DFT results

r2SCAN gives dinickel boride (I4/mcm, no. 140) a formation energy of -0.29 eV/atom. In the lab, it shows a formation enthalpy of -63.8 kJ/mol (tetragonal, 298 K).